Formula  System  Theory  Remark  Net Ru growth per cycle (300 °C) [atoms/nm²]
thermally driven atomic layer deposition of ruthenium on its own (0001) surface with O3 dosed after Ru(cod)(CO)3  doses: 10 Pa for 2 s then 100 Pa for 10 s, with 5 s purges, cod: 1,5-cyclooctadiene  a mean-field microkinetic model on rev-vdW-DF2 (worse than guessing on published processes)  this model missed its lab check; the model has no sink for the precursor's carbon, so any that stays limits growth; no growth of Ru, with solid C favoured; that may be false, as this functional puts deposition too far uphill  0.00